[Cu(HO2)3(H2O)]⁻ anion in water, square planar, doublet, ligand bound by 3 O, protonated at O ×3; ligand, in any protonation state: peroxide; B3LYP-D4/C-PCM with no outer waters; minimum bond distance r(Cu–O_lig): 1.945 Å; longest bond length from Cu to the ligand's O: 1.952 Å; Cu–O distance to the aqua ligand: 2.055 Å